Calculated properties

1. CdZn4S4Te [Cm]: GGA-PBEsol a 6.833 Å, unit-cell parameter b 3.956 Å, c lattice constant 16.41 Å, calculated density 4.762 g/cm^3, average nearest-neighbor distance ⟨dNN⟩ 2.366 Å, average nearest-neighbor distance around Te (CN = 4) 2.558 Å